Compound, Symmetry, Case, Method, Remark, Result
LiBaGaP2, C2/m, -, PET-OMat-S (machine-learned potential), -, formation energy -0.8 eV per atom
VAgAl2, P4/mmm, "(110) surface, 3.9 Å film", PET-OMat-S (machine-learned potential), -, surface energy 1.3 J/m²
tetragonal YIrAsO, P4/nmm, -, HSE06 hybrid DFT, -, density of states within about 0.4 eV of the Fermi level 0.237 states/eV per atom
Pd10ZnAg, C2/m, -, GGA-PBEsol, -, volume 15 Å³ per atom
cubic VPdNi4, F-43m, "neutral N at an interstitial site (N(i)), 24 atoms/cell", BEEF-vdW, -, density of states within about 0.4 eV of the Fermi level 1.047 states/eV per atom
tetragonal CoAlGe, P4/nmm, "Si substitutional on Ge (Si(Ge)), 1/8 substitution", DFT-LDA, -, density of states within about 0.4 eV of the Fermi level 0.581 states/eV per atom; net spin moment of the cell 0.015 μB; largest spin moment on one atom 0.002 μB; spin polarisation near the Fermi level 8.62 %
rhombohedral Ga7N4P3, R3m, -, PET-OMAD-S (machine-learned potential), -, bulk modulus 116 GPa
NiZn6, Cmcm, -, HISS, -, density of states within about 0.4 eV of the Fermi level 0.195 states/eV per atom
Sb6Te3Se, Pm, -, r2SCAN meta-GGA, -, density 6.305 g/cm³; mean distance to the nearest neighbour 2.938 Å; lattice constant a 7.386 Å; lattice constant b 4.241 Å; lattice constant c 10.55 Å; β of the conventional cell 108.1 °
(10-10) hexagonal Hf2IrAl3 surface, P6_3/mmc, 13.5 Å slab, DFT-LDA, -, density of states within about 0.2 eV of the Fermi level 0.875 states/eV per atom
orthorhombic Na2AuCoO4, Amm2, -, GGA-PBEsol, not the ground state, volume 14 Å³ per atom
orthorhombic ZnTeMoO6, P2_12_12, "2D sheet, 1L nanosheet", sX-LDA, -, computed smallest direct gap 4.284 eV